Computed values

r²SCAN gives trigonal Ca1 Co2 Ge2 Zn1 [P-3m1] a CIE L* of 76, a CIELAB a* of 0.00, a CIE b* of 10 and a metric chroma C*ab of 10.
r²SCAN gives Sc2Zn2Al [Immm] a CIE L* of 78, a CIELAB a* of 1, a CIE b* of 10 and a metric chroma C*ab of 10.
r²SCAN gives LaScGa2Al2 [P-3m1] a CIE L* of 79, a CIELAB a* of -1, a CIE b* of 2 and a metric chroma C*ab of 2.
r²SCAN gives tetragonal C1 Ge1 Mg1 Sc2 [P4/mmm] a CIE L* of 75, a CIELAB a* of -1, a CIE b* of -1 and a metric chroma C*ab of 1.
r2SCAN+rVV10 gives rhombohedral As3 La8 Se4 Te1 [R-3m] a CIE L* of 53, a CIELAB a* of -11, a CIE b* of -8 and a metric chroma C*ab of 13.
r²SCAN gives Y2AgAl [Pmma] a CIE L* of 78, a CIELAB a* of -1, a CIE b* of 4 and a metric chroma C*ab of 4.
r2SCAN+U+rVV10 predicts that rhombohedral titanium monofluoride (TiF) [R-3m] has a CIE L* of 68, a CIELAB a* of 5, a CIE b* of -6 and a metric chroma C*ab of 8.
r²SCAN predicts that tetragonal B2 Ca2 Rh5 Si1 [P4/mbm] has a CIE L* of 73, a CIELAB a* of -2, a CIE b* of 6 and a metric chroma C*ab of 6.
r²SCAN gives tetragonal Fe1 P2 Ru1 Sc1 [I-4m2] a CIE L* of 70, a CIELAB a* of 2, a CIE b* of -2 and a metric chroma C*ab of 3.
r²SCAN gives orthorhombic Ca2 Pd3 Si5 [Ibam] a CIE L* of 76, a CIELAB a* of 2, a CIE b* of 7 and a metric chroma C*ab of 7.
r²SCAN gives Ba3AgAu2 [Cmmm] a CIE L* of 64, a CIELAB a* of 1, a CIE b* of -10 and a metric chroma C*ab of 10.
r²SCAN gives tetragonal Mg1 Ru1 Si1 [I4mm] a CIE L* of 74, a CIELAB a* of 4, a CIE b* of -2 and a metric chroma C*ab of 4.
r²SCAN gives tetragonal Cu4 In1 Y5 [P4/mmm] a CIE L* of 72, a CIELAB a* of 3, a CIE b* of 1 and a metric chroma C*ab of 3.
r²SCAN gives orthorhombic Al2 Au6 Zn1 [Fmmm] a CIE L* of 89, a CIELAB a* of 2, a CIE b* of 6 and a metric chroma C*ab of 6.
r²SCAN gives orthorhombic Ag1 In6 Mg5 [Immm] a CIE L* of 93, a CIELAB a* of -2, a CIE b* of -1 and a metric chroma C*ab of 2.
r²SCAN predicts that orthorhombic La4 Ni3 Ru1 [Pmm2] has a CIE L* of 82, a CIELAB a* of 0.00, a CIE b* of 2 and a metric chroma C*ab of 2.
r2SCAN+rVV10 predicts that monoclinic Fr1 Pd1 Po1 [C2/m] has a CIE L* of 52, a CIELAB a* of -2, a CIE b* of -5 and a metric chroma C*ab of 6.
r²SCAN gives hexagonal Hf3 Ti1 [P63/mmc] a CIE L* of 81, a CIELAB a* of -4, a CIE b* of 2 and a metric chroma C*ab of 4.
r²SCAN predicts that CaAu4Al3 [P4/mmm] has a CIE L* of 90, a CIELAB a* of -2, a CIE b* of 5 and a metric chroma C*ab of 5.
r²SCAN predicts that Y4CoB14 [P4/mnc] has a CIE L* of 71, a CIELAB a* of -1, a CIE b* of 8 and a metric chroma C*ab of 8.
r²SCAN predicts that tetragonal Ca2 Ga1 P3 Pt7 [I-4m2] has a CIE L* of 78, a CIELAB a* of 1, a CIE b* of 5 and a metric chroma C*ab of 5.
r²SCAN predicts that orthorhombic In4 Ni1 Y1 [Cmcm] has a CIE L* of 83, a CIELAB a* of 0.00, a CIE b* of 1 and a metric chroma C*ab of 1.
r²SCAN predicts that La3ScIn12 [P4/mmm] has a CIE L* of 88, a CIELAB a* of -1, a CIE b* of 4 and a metric chroma C*ab of 5.
r²SCAN gives Zn2Ga3Al [Cmmm] a CIE L* of 95, a CIELAB a* of 0.00, a CIE b* of -1 and a metric chroma C*ab of 1.